DFT results

Calculations on the second intermediate in the aqueous cleavage of the Si-B bond of SiF3-BH3⁻ (a cluster model of boron-doped silicon) by OH⁻ (3 further explicit waters, etchant at 1 mol/L, associative path; at this point: adduct) with B3LYP-D4/C-PCM (remark: continuum solvation is poor at so high a charge) yield a distance between the central Si and the leaving B of 2.212 Å, a d(Si–O) of the new bond of 1.643 Å and an entering group–reaction centre–leaving group bond angle of 127 degrees.